Calculated properties

r2SCAN+rVV10 gives orthorhombic Pd₃Cs₂Se₄ [#69] a bulk over shear modulus of 2.28, a longitudinal sound speed of 2.63 km/s, a transverse sound speed of 1.38 km/s, a mean sound speed of 1.54 km/s, a Debye temperature of 151 K and a minimum lattice thermal conductivity of 0.32 W/(m K).